Formula; Symmetry; Theory; Result
orthorhombic Ba3SiBr2; Immm; r²SCAN+rVV10; "solar absorptance of an opaque sample 74 %; T_vis of a 10 nm film 58 %; spectral extent of optical hyperbolicity 0.00 eV; average interband ε₂ between 800 and 2500 nm 6.2"
monoclinic Hf2Te3; P21/m; r²SCAN+rVV10; "solar absorptance of an opaque sample 59 %; T_vis of a 10 nm film 43 %; spectral extent of optical hyperbolicity 0.00 eV; average interband ε₂ between 800 and 2500 nm 23"
monoclinic AgSnTe3; C2/m; r²SCAN+rVV10; "solar absorptance of an opaque sample 54 %; T_vis of a 10 nm film 37 %; spectral extent of optical hyperbolicity 0.00 eV; average interband ε₂ between 800 and 2500 nm 22"
rhombohedral InGeTe; R-3m; r²SCAN+rVV10; "solar absorptance of an opaque sample 64 %; T_vis of a 10 nm film 40 %; spectral extent of optical hyperbolicity 0.00 eV; average interband ε₂ between 800 and 2500 nm 1.8"
CsCd4Sb3; P4/mmm; r²SCAN+rVV10; "solar absorptance of an opaque sample 57 %; T_vis of a 10 nm film 21 %; spectral extent of optical hyperbolicity 0.00 eV; average interband ε₂ between 800 and 2500 nm 1.5"
PaH2Te; Pmmn; r2SCAN; "solar absorptance of an opaque sample 63 %; T_vis of a 10 nm film 38 %; spectral extent of optical hyperbolicity 0.00 eV; average interband ε₂ between 800 and 2500 nm 5.5"
orthorhombic RbCH4; Pnma; r²SCAN+rVV10; "solar absorptance of an opaque sample 34 %; T_vis of a 10 nm film 97 %; spectral extent of optical hyperbolicity 0.54 eV; average interband ε₂ between 800 and 2500 nm 4.1"
La2ScP3; P-3m1; r2SCAN; "solar absorptance of an opaque sample 63 %; T_vis of a 10 nm film 41 %; spectral extent of optical hyperbolicity 0.00 eV; average interband ε₂ between 800 and 2500 nm 9.5"
tetragonal BaScGa; P4/nmm; r2SCAN; "solar absorptance of an opaque sample 52 %; T_vis of a 10 nm film 29 %; spectral extent of optical hyperbolicity 0.00 eV; average interband ε₂ between 800 and 2500 nm 20"
La5Pb3Sb; P63/mcm; r2SCAN; "solar absorptance of an opaque sample 52 %; T_vis of a 10 nm film 27 %; spectral extent of optical hyperbolicity 0.00 eV; average interband ε₂ between 800 and 2500 nm 26"
CrN; I41md; r2SCAN; "solar absorptance of an opaque sample 46 %; T_vis of a 10 nm film 23 %; average interband ε₂ between 800 and 2500 nm 44"
YNbAl4; F-43m; r2SCAN; "solar absorptance of an opaque sample 44 %; T_vis of a 10 nm film 15 %; average interband ε₂ between 800 and 2500 nm 31"